Bi2O3 (P21/c): theory against experiment

Band gap: calculated: DFT (r2SCAN) 2.76 eV | expt.: 2.8 eV (approximate)
Formation energy: calculated: DFT (r2SCAN) -1.253 eV/atom | expt.: -574 kJ/mol, or -1.19 eV/atom (formation enthalpy, monoclinic, 298 K)
Cohesive energy: calculated: DFT (r2SCAN) 3.84 eV/atom | expt.: 1735.6 kJ/mol, or 3.5977 eV per atom (298.15 K, enthalpy of atomisation at 298 K)